DFT results

1. PbZnSSe in P3m1, (11-20) surface, 3.9 Å film: GGA-PBEsol (remark: doubtful: the cells may differ in a second way, such as a distortion that only some of them made, so their differences needn't come from the stated change) ionization potential 5.19 eV
2. (11-20) GaInSbAs surface in R3m, 4.3-Å-thick slab: vdW-DF2 ionization potential 4.96 eV